{"compound": "carborundum", "space_group": "P63mc, No. 186", "system": "Zr substituting for Si at the (0001) stacking fault, (4,1) in Zhdanov notation,, 4H polytype, Zhdanov symbol read towards the Si-terminated face, charge state q = 0", "method": "PBEsol on rescaled r2SCAN geometries (VASP)", "remark": "not checked against measurements", "segregation energy at the site closest to the fault plane (relative to the bulk cubic site, negative if bound) [eV]": 0.180, "energy of segregation from the cubic site of the bulk crystal to the preferred site close to the fault (negative when bound) [eV]": 0.010}
{"compound": "gallium mononitride", "space_group": "P63mc, No. 186", "system": "Ti_Ga at the (0001) I2 stacking fault, defect charge of +1", "method": "PBEsol on r2SCAN geometries", "remark": "not checked against measurements", "dopant segregation energy at the site closest to the fault plane, taken from the side of the polar fault with the lower dopant energy, negative values meaning segregation is favored [eV]": 0.155, "dopant segregation energy at the most favorable site near the fault, taken from the side of the polar fault with the lower dopant energy, negative values meaning segregation is favored [eV]": 0.011}